monoclinic ScCrVSe₄ in Cm was studied in r2SCAN meta-GGA, where its crystallographic density Dx equals 5.25 g cm⁻³, its decomposition energy (negative if stable) equals 30 meV atom⁻¹ and its atomization energy per atom equals 4.47 eV atom⁻¹.

orthorhombic Sc₃HfSi₈ in Pmm2 was studied in r2SCAN meta-GGA, where its crystallographic density Dx equals 4.47 g cm⁻³, its decomposition energy (negative if stable) equals 48 meV atom⁻¹, its atomization energy per atom equals 5.18 eV atom⁻¹ and its N(EF) equals 0.29 per eV per atom.

trigonal LaCuTe₂ in P3m1 was studied in r2SCAN meta-GGA, where its crystallographic density Dx equals 6.17 g cm⁻³, its decomposition energy (negative if stable) equals 84 meV atom⁻¹ and its atomization energy per atom equals 4.23 eV atom⁻¹.

hexagonal RbSc(SeO₃)₂ in P6₃mc was studied in r2SCAN meta-GGA, where its crystallographic density Dx equals 3.80 g cm⁻³, its decomposition energy (negative if stable) equals -55 meV atom⁻¹ and its atomization energy per atom equals 4.58 eV atom⁻¹.

Within r2SCAN meta-GGA, triclinic FeGa₂Al₆ in P1̄ is found to have a crystallographic density Dx of 4.24 g cm⁻³, a decomposition energy (negative if stable) of 127 meV atom⁻¹, an atomization energy per atom of 3.52 eV atom⁻¹ and a N(EF) of 0.36 per eV per atom.

Within r2SCAN meta-GGA, monoclinic Al₂Te₃ in Cc is found to have a crystallographic density Dx of 4.43 g cm⁻³, a decomposition energy (negative if stable) of 15 meV atom⁻¹ and an atomization energy per atom of 3.35 eV atom⁻¹. Experiment gives Al2Te3 (defect wurtzite) a density of 4.5 g/cm³. Experiment gives Al2Te3 (phase not stated) a cohesive energy of 3.36 eV per atom (heats of formation).

monoclinic CaLaMgTaO₆ in P2₁ was studied in r2SCAN meta-GGA, where its crystallographic density Dx equals 6.46 g cm⁻³, its decomposition energy (negative if stable) equals -27 meV atom⁻¹ and its atomization energy per atom equals 6.68 eV atom⁻¹.

Within r2SCAN meta-GGA, triclinic Sr₅W₂N₇ in P1̄ is found to have a crystallographic density Dx of 5.94 g cm⁻³, a decomposition energy (negative if stable) of -6 meV atom⁻¹ and an atomization energy per atom of 5.33 eV atom⁻¹.